Computed values

Compound & Symmetry & System & Functional & DOS near EF (about ±0.4 eV) [states/eV per atom] \\
\hline
SnPtS3Te & P3m1 & Br incorporated on the S sublattice (BrS) (site 2 of 3), 1 out of 12 & mBEEF & 0.420 \\
hafnium osmium arsenide HfOsAs & P31m & neutral Hf-site vacancy (VHf), calculated in a cell of 27 atoms & r2SCAN & 0.340 \\
vanadium selenide V3Se4 & P63/m & - & vdW-DF3-opt1 & 0.656 \\
Pt3SSe2Te3 & Cm & - & HSE06 & 0.192 \\